[DFT (PBE)] monoclinic CoAgSb₄ (space group P2₁/c, no. 14): mean bond length between the Sb site and its 4 nearest neighbours = 2.761 angstrom
[DFT (PBE)] monoclinic InGaAlSb₃ (space group Cm, no. 8): mean bond length between the Sb site and its 4 nearest neighbours = 2.756 angstrom